Q: What does HSE06 hybrid DFT give for C on O's site next to Ti on Zr's site in monoclinic ZrO2 (space group P21/c) (charge -1, spin 1/2, on the O site with 4 Zr at a mean 2.21 Å, about C1 symmetry, nucleus: O with 3 Zr at 2.12 to 2.21 Å and 1 Ti at 2.32 Å, 2.57 Å from the atom with the most spin) (remark: this charge is never the stable one)?
A: The a_iso(¹⁷O) is -23.1 MHz, the ¹⁷O anisotropic HFCC A_aniso (A∥ = A_iso + 2A_aniso) is -9.54 MHz, the ¹⁷O quadrupole coupling constant is -1.24 MHz, the EFG asymmetry parameter η is 0.35, the atomic spin population (Voronoi partitioning) is 0.059 electrons and the s-orbital spin population in the atom's PAW sphere is 0.003 electrons.

Task: estimate the r2SCAN on HSE06 geometries result for a complex of Sr substituting for Hf and Sr substituting for Hf in ordered Hf0.5Zr0.5O2 (space group Pc) (polar orthorhombic phase, Hf and Zr in alternate (001) planes, charge -1, spin 1/2, about C1 symmetry, nucleus: O with 1 O at 2.06 Å, 1 Hf at 2.11 Å, 1 Zr at 2.11 Å and 1 Sr at 2.28 Å, with the most spin) (remark: this charge is never the stable one; in a test radical the isotropic part was over 25% off the all-electron value).
Answer: a_iso(¹⁷O) -91.2 MHz and ¹⁷O anisotropic HFCC A_aniso (A∥ = A_iso + 2A_aniso) -89.8 MHz